Computed values

| Crystal | Symmetry | System | Theory | Remark | Result |
|---|---|---|---|---|---|
| Ag-Al compound AgAl$_{3}$ | #59 | (010)-oriented surface, 4.0 Å film | PBEsol | doubtful | density of states within about 0.2 eV of the Fermi level 0.563 states/eV per atom |
| Pd6InSn | P-6m2 | - | r²SCAN | - | formation energy -0.5 eV per atom |